Computed values

| Crystal | Space group | Functional | Result |
|---|---|---|---|
| Na2Zn(SeO4)2·2H2O | P-1 | r²SCAN shifted to the HSE06 gap | refractive index at 589 nm in a direction 24° from the a axis 1.67; principal refractive index at 589 nm (axis inclined 37° to c) 1.68; refractive index at 589 nm in a direction 43° from the b axis 1.69 |
| LiTlOsCl6 | P-31c | r²SCAN+rVV10 shifted to the HSE06 gap | refractive index for 589 nm light polarised normal to the c axis 1.99; c-axis refractive index at 589 nm 2.48 |
| NaGeSe2 | P2/m | r²SCAN+rVV10 shifted to the HSE06 gap | refractive index (589 nm, nearly ⊥ ab plane) 2.54; b-axis refractive index at 589 nm 2.63; refractive index at 589 nm in a direction 9° from the a axis 2.78 |
| InSiPo | R-3m | r²SCAN+rVV10 shifted to the HSE06 gap | refractive index for 589 nm light polarised normal to the c axis 4.21; c-axis refractive index at 589 nm 4.15 |